DFT results

At the r2SCAN+U level, Bi2AlCrO6 (R3) (at 300 K) shows a frequency ω at which the normalized cumulative κ<sub>L</sub> reaches 50% of 50 cm^-1 and a frequency ω at which the normalized cumulative κ<sub>L</sub> reaches 90% of 207 cm^-1. According to r2SCAN+rVV10, Te<sub>2</sub>SO<sub>7</sub> (Pmn2<sub>1</sub>) (at 300 K) has a frequency ω at which the normalized cumulative κ<sub>L</sub> reaches 50% of 41 cm^-1 and a frequency ω at which the normalized cumulative κ<sub>L</sub> reaches 90% of 250 cm^-1. At the r2SCAN level, CrCo<sub>3</sub>Mg<sub>2</sub>S<sub>8</sub> (R-3m) (at 300 K) shows a frequency ω at which the normalized cumulative κ<sub>L</sub> reaches 50% of 66 cm^-1 and a frequency ω at which the normalized cumulative κ<sub>L</sub> reaches 90% of 178 cm^-1. According to r2SCAN, AgLa<sub>3</sub>GeS<sub>7</sub> (P6<sub>3</sub>) (at 600 K) has a frequency ω at which the normalized cumulative κ<sub>L</sub> reaches 50% of 43 cm^-1 and a frequency ω at which the normalized cumulative κ<sub>L</sub> reaches 90% of 87 cm^-1. According to r2SCAN+U, CoTi<sub>2</sub>O<sub>10</sub>P<sub>2</sub> (P2<sub>1</sub>/c) (at 600 K) has a frequency ω at which the normalized cumulative κ<sub>L</sub> reaches 50% of 77 cm^-1 and a frequency ω at which the normalized cumulative κ<sub>L</sub> reaches 90% of 422 cm^-1. According to r2SCAN+U, ReCr<sub>2</sub>O<sub>6</sub> (P4<sub>2</sub>/mnm) (at 600 K) has a frequency ω at which the normalized cumulative κ<sub>L</sub> reaches 50% of 83 cm^-1 and a frequency ω at which the normalized cumulative κ<sub>L</sub> reaches 90% of 244 cm^-1. According to r2SCAN+rVV10, Ba2YScS5 (Cmc21) (at 600 K) has a frequency ω at which the normalized cumulative κ<sub>L</sub> reaches 50% of 41 cm^-1 and a frequency ω at which the normalized cumulative κ<sub>L</sub> reaches 90% of 199 cm^-1. According to r2SCAN+U, Co<sub>3</sub>C<sub>2</sub>O<sub>10</sub>Se<sub>2</sub> (C2/m) (at 300 K) has a frequency ω at which the normalized cumulative κ<sub>L</sub> reaches 50% of 56 cm^-1 and a frequency ω at which the normalized cumulative κ<sub>L</sub> reaches 90% of 161 cm^-1. According to r2SCAN, Rh<sub>3</sub>W (P6<sub>3</sub>/mmc) (at 600 K) has a frequency ω at which the normalized cumulative κ<sub>L</sub> reaches 50% of 113 cm^-1 and a frequency ω at which the normalized cumulative κ<sub>L</sub> reaches 90% of 195 cm^-1. At the r2SCAN level, B<sub>4</sub>TeO<sub>8</sub> (C2/c) (at 600 K) shows a frequency ω at which the normalized cumulative κ<sub>L</sub> reaches 50% of 107 cm^-1 and a frequency ω at which the normalized cumulative κ<sub>L</sub> reaches 90% of 486 cm^-1. According to r2SCAN, Y<sub>2</sub>BaSi<sub>3</sub>O<sub>10</sub> (P2<sub>1</sub>/m) (at 300 K) has a frequency ω at which the normalized cumulative κ<sub>L</sub> reaches 50% of 52 cm^-1 and a frequency ω at which the normalized cumulative κ<sub>L</sub> reaches 90% of 211 cm^-1. According to r2SCAN, UCsO<sub>3</sub>Cl (P2<sub>1</sub>/m) (at 300 K) has a frequency ω at which the normalized cumulative κ<sub>L</sub> reaches 50% of 50 cm^-1 and a frequency ω at which the normalized cumulative κ<sub>L</sub> reaches 90% of 480 cm^-1. According to r2SCAN, CaMnSn (P4/nmm) (at 600 K) has a frequency ω at which the normalized cumulative κ<sub>L</sub> reaches 50% of 51 cm^-1 and a frequency ω at which the normalized cumulative κ<sub>L</sub> reaches 90% of 138 cm^-1. According to r2SCAN+U, MnPtTeO6 (P-31c) (at 600 K) has a frequency ω at which the normalized cumulative κ<sub>L</sub> reaches 50% of 72 cm^-1 and a frequency ω at which the normalized cumulative κ<sub>L</sub> reaches 90% of 152 cm^-1. At the r2SCAN level, ScNiON (P4/mmm) (at 300 K) shows a frequency ω at which the normalized cumulative κ<sub>L</sub> reaches 50% of 72 cm^-1 and a frequency ω at which the normalized cumulative κ<sub>L</sub> reaches 90% of 311 cm^-1. According to r2SCAN+U, CoSb<sub>2</sub>O<sub>4</sub> (P4<sub>2</sub>/m) (at 300 K) has a frequency ω at which the normalized cumulative κ<sub>L</sub> reaches 50% of 41 cm^-1 and a frequency ω at which the normalized cumulative κ<sub>L</sub> reaches 90% of 212 cm^-1. At the r2SCAN level, Ca<sub>2</sub>BN<sub>2</sub>H (Pnma) (at 300 K) shows a frequency ω at which the normalized cumulative κ<sub>L</sub> reaches 50% of 79 cm^-1 and a frequency ω at which the normalized cumulative κ<sub>L</sub> reaches 90% of 202 cm^-1. According to r2SCAN, GaCd<sub>2</sub>CuS<sub>4</sub> (Cm) (at 300 K) has a frequency ω at which the normalized cumulative κ<sub>L</sub> reaches 50% of 34 cm^-1 and a frequency ω at which the normalized cumulative κ<sub>L</sub> reaches 90% of 81 cm^-1. According to r2SCAN+rVV10, InCuSrSe<sub>3</sub> (P2<sub>1</sub>/m) (at 300 K) has a frequency ω at which the normalized cumulative κ<sub>L</sub> reaches 50% of 34 cm^-1 and a frequency ω at which the normalized cumulative κ<sub>L</sub> reaches 90% of 108 cm^-1. According to r2SCAN+U, V<sub>3</sub>NiO<sub>8</sub> (P1) (at 600 K) has a frequency ω at which the normalized cumulative κ<sub>L</sub> reaches 50% of 68 cm^-1 and a frequency ω at which the normalized cumulative κ<sub>L</sub> reaches 90% of 257 cm^-1. At the r2SCAN+U level, Mn<sub>3</sub>NiMgO<sub>8</sub> (R-3m) (at 300 K) shows a frequency ω at which the normalized cumulative κ<sub>L</sub> reaches 50% of 89 cm^-1 and a frequency ω at which the normalized cumulative κ<sub>L</sub> reaches 90% of 240 cm^-1. At the r2SCAN+rVV10 level, KCdAs (P4/nmm) (at 300 K) shows a frequency ω at which the normalized cumulative κ<sub>L</sub> reaches 50% of 37 cm^-1 and a frequency ω at which the normalized cumulative κ<sub>L</sub> reaches 90% of 112 cm^-1. At the r2SCAN level, Ca<sub>8</sub>N<sub>4</sub>Se (F-43m) (at 300 K) shows a frequency ω at which the normalized cumulative κ<sub>L</sub> reaches 50% of 35 cm^-1 and a frequency ω at which the normalized cumulative κ<sub>L</sub> reaches 90% of 127 cm^-1. According to r2SCAN+rVV10, In<sub>2</sub>Se<sub>3</sub> (C2/m) (at 300 K) has a frequency ω at which the normalized cumulative κ<sub>L</sub> reaches 50% of 31 cm^-1 and a frequency ω at which the normalized cumulative κ<sub>L</sub> reaches 90% of 126 cm^-1.